Simulation summary

polar orthorhombic (Pca21) ZrO2 with Ti on 6.25% of the cation sites (ε = 0% (biaxial), (001) film, Zr30Ti2O64 SQS supercell, uniform P reversal, spacer and polar layers trading places) was studied in r²SCAN (remark: not checked against measurements), where its switching barrier E_b equals 32.2 meV per formula unit, its total energy change on polarization reversal with the dopant configuration frozen equals 0.0 meV per formula unit and its half of the polarisation reversal 2P_s along the c-axis equals 48.6 μC cm⁻². Within r²SCAN, Al/F co-substituted polar orthorhombic HfO2, Al at 6.25% of the cation sublattice and F at 3.12% of the anion sublattice (stress-free, one Hf30Al2O62F2 SQS, homogeneous ferroelectric reversal along the tetragonal-mediated path) (remark: not checked against measurements; the tetragonal structure is distorted) is found to have a switching barrier E_b of 68.2 meV per formula unit, a total energy change on polarization reversal with the dopant configuration frozen of 25.4 meV per formula unit and a half of the polarisation reversal 2P_s along the c-axis of 44.6 μC cm⁻². polar orthorhombic (Pca21) Hf0.5Zr0.5O2 with Ge on 6.25% of the cation sites (uniform cation-plane-crossing switching path through Pbcm (oxygen crosses), (111) film, ε_biax = -1%, one quasirandom Hf15Zr15Ge2O64 cell) was studied in GGA-PBEsol (remark: not checked against measurements), where its switching barrier E_b equals 148.4 meV per formula unit, its total energy change on polarization reversal with the dopant configuration frozen equals -4.4 meV per formula unit and its half of the polarisation reversal 2P_s along the c-axis equals 75.0 μC cm⁻². Within LDA, polar orthorhombic (Pca21) Hf0.5Zr0.5O2 ((111) film at +1% biaxial strain, one quasi-random Hf16Zr16O64 cell, lowest unconstrained path found for polarization reversal in 32 formula units) (remark: not checked against measurements) is found to have a switching barrier E_b of 54.5 meV per formula unit.